First-principles data

S in place of Si at the coincidence heterointerface of tetragonal MoSi2(110) and TiN(001), preferred site, area per solute 1.06 nm², surface cell ratio 6:12, relative rotation 1.7°, residual TiN strain 2.7% / -3.8%
functional: DFT-r2SCAN
remark: an idealized interface, with no sites tried inside the TiN
solute-to-nearest-Mo distance for the S solute: 2.47 angstrom
solute-to-nearest-Ti distance for the S solute: 2.55 angstrom
solute-to-nearest-Si distance for the S solute: 2.60 angstrom
solute-to-nearest-N distance for the S solute: 3.19 angstrom
net Bader charge of the S solute: -0.98 e
Voronoi volume of the S solute: 14.3 Å3